## Fe2Pt3Ni3 [P-4m2], neutral Fe vacancy (next to 4 Ni and 8 Pt), 32-atom cell, from the pure elements
GGA-PBE results
defect formation energy: 1.13 eV

## Ta2NbC3 [C2/m]
PET-OMat-S (machine-learned potential) results
bulk modulus: 303 GPa